First-principles data

[r2SCAN+rVV10] C₁₆H₁₄CaN₂O₄(111̄) surface (space group C2/c, no. 15), outermost layer O (out of COH₂), subsurface H, half a plane of H, CH₂ (out of COH₂) and C₃OH: tensile surface stress averaged over directions = 0.2 N/m
[r2SCAN+rVV10] Ba₂GeS₂Te₂(104̄) surface (space group P2₁/m, no. 11), outermost layer Ba0.5Te0.5 (out of Ba2GeS2Te2), subsurface half a plane of Ba2GeS2Te2, Ba1.5GeTe1.5S2 (out of Ba2GeS2Te2) and Ba2GeS2Te2: tensile surface stress averaged over directions = 0.2 N/m
[r²SCAN] C₂Cr₃Mo₂(010) surface (space group C2/m, no. 12), outermost layer C2Cr3Mo2, subsurface C2Cr3Mo2: tensile surface stress averaged over directions = 2.8 N/m
[r²SCAN] AgO₄PdRh(011) surface (space group Imma, no. 74), outermost layer half a plane of Pd, subsurface Ag: tensile surface stress averaged over directions = -0.5 N/m
[r²SCAN] Au₄Sc(101) surface (space group I4/m, no. 87), outermost layer Au, subsurface Au and Sc: tensile surface stress averaged over directions = 1.6 N/m
[r2SCAN+rVV10] Cd3TeS2 (space group Fdd2), (100) surface, ending in Cd over CdTeS2: tensile surface stress averaged over directions = 0.2 N/m
[r²SCAN] monoclinic CuNb2O6 (space group P21/c), (010) surface, ending in half a plane of Cu over O, O, Nb, O, O, Nb, O, O and Cu: tensile surface stress averaged over directions = -1.9 N/m
[r²SCAN] O₂₉V₁₂(401) surface (space group C2/m, no. 12), outermost layer O (out of VO), subsurface O, V (out of VO) and O: tensile surface stress averaged over directions = -0.2 N/m
[r²SCAN] theta-Ni₂Si(101̄0) surface (space group P6₃/mmc, no. 194), outermost layer half a plane of Ni, subsurface NiSi: tensile surface stress averaged over directions = 3.3 N/m
[r²SCAN] CeCo₂Ge₂(001) surface (space group I4/mmm, no. 139), outermost layer half a plane of Ce, subsurface Ge: tensile surface stress averaged over directions = 0.8 N/m
[r²SCAN] B2 RuSc(111) surface (space group Pm3̄m, no. 221), outermost layer half a plane of Ru, subsurface Sc: tensile surface stress averaged over directions = 2.1 N/m
[r²SCAN] CN₄Ti₈(101̄1) surface (space group R3̄m, no. 166), outermost layer half a plane of N, subsurface 4 Ti: tensile surface stress averaged over directions = 0.6 N/m
[r²SCAN] CoGeS (space group P21/c), (001) surface, ending in Ge over S: tensile surface stress averaged over directions = 0.1 N/m
[r²SCAN] Fe₅Ni₃(110) surface (space group Cmmm, no. 65), outermost layer half a plane of FeNi, subsurface Fe: tensile surface stress averaged over directions = 1.2 N/m
[r²SCAN] Cu₃Si(110) surface (space group Pm3̄m, no. 221), outermost layer half a plane of Cu, subsurface CuSi: tensile surface stress averaged over directions = 2.1 N/m
[r²SCAN] BiKP₂S₆(001) surface (space group P2₁, no. 4), outermost layer half a plane of K, subsurface S: tensile surface stress averaged over directions = 0.1 N/m